Computed values

Within LAK ΔSCF on r2SCAN geometries, a Zn atom (neighbours O at 1.97, 1.98, 2.11, 2.12 and 2.20 Å; nearest metal Zn at 2.83 Å) in amorphous InGaZnO4 (defect-free, quenched sample 7) (remark: not checked against measurements; a learned potential made the glass) is found to have a Zn 2p core-level binding energy shift relative to the Zn average in the defect-free film of -0.24 eV.